Within MACE-MPA-0 (machine-learned potential), ZrTi3TaN5 (I4mm, #107) is found to have a ΔH_f of -1.58 eV per atom.

Within r2SCAN, Cs2ZrI6 (Fm-3m, #225) is found to have a ΔH_f of -1.64 eV per atom.